Calculated properties

Cr3Mo3Si2 [R-3] (2 + 2 superlattice) was studied in PET-OMat-S (machine-learned potential), where its formation energy per atom equals -0.27 eV per atom.
LaCuAuGa2 [I-4m2] was studied in r²SCAN, where its formation energy per atom equals -0.60 eV per atom.
A 2D form of Ti2PSe2 was studied in PET-OMAD-S (machine-learned potential) (remark: doubtful: it includes the strain energy of another functional's geometry), where its formation energy per atom equals -1.19 eV per atom.
Within PBEsol, NiPtCu6 [I4mm] (1 + 1 superlattice) is found to have a formation energy per atom of -0.06 eV per atom.